First-principles data

1. Ni substituting for Al at the Σ5 (310)[001] symmetric tilt grain boundary in θ-CuAl2, 2.2 solute atoms per nm²: r²SCAN + Landauer transport (remark: this method missed its lab check on pure metals' clean boundaries; may include another fault beside the boundary; may not be converged) RA_doped − RA_clean 0.095 fΩ m², areal resistance 0.597 fΩ m², R̄ 35.6 %, conductance per area from the Landauer formula 0.5959 ×10¹⁵ S/m²